First-principles data

Within DD-RSH-CAM, Liᵢ in ZnTe (remark: the guest may have taken a host atom's site; this charge state isn't settled) is found to have a nearest-neighbor Li-Te distance (charge state -1) of 2.55 Å.